Crystal & Symmetry & System & Method & Vacuum work function [eV] \\
\hline
NbIrZn & No. 216 & (110)-oriented surface & DFT (r2SCAN) & 4.2 \\
MoPt2 & No. 71 & (013)-oriented surface & DFT (r2SCAN) & 5.1 \\
H-phase Ti2CS & - & (10-10)-oriented surface & DFT (r2SCAN) & 4.0 \\
Zr5Sn3Si & P63/mcm & (10-10) surface & DFT (r2SCAN) & 4.3 \\